DFT results

Task: estimate the HSEsol result for a (11-20) slab of CdHgSeTe (#156) (slab thickness = 8.9 Å).
Answer: ionisation energy 6.01 eV

Task: estimate the HSE06@PBE result for MgBe₃O₄ (#156).
Answer: calculated smallest valence-to-conduction band gap at the same k-point 6.445 eV